DFT results

Crystal & Case & Functional & Remark & Atomic s spin population ρ_s in the PAW sphere [electrons] & p-projected spin density integrated over the atomic PAW sphere [electrons] \\
\hline
a-InGaZnO4 (cooling rate 270 K/ps) & O atom (neighbours Ga at 1.84 Å (which has 4 O), Zn at 1.94 Å (4 O), In at 2.06 Å (3 O); 2.83 Å from the defect) at an O vacancy holding one H (charge 0; as H on metal; the missing O was bonded to 2 In and 2 Zn; nearest metals Zn at 1.9 Å, In at 2.0 Å, In at 2.5 Å, Zn at 2.8 Å and In at 3.5 Å) & r²SCAN & a learned potential made the glass; this form is never the stable one in HSE06 & 0.006 & 0.069 \\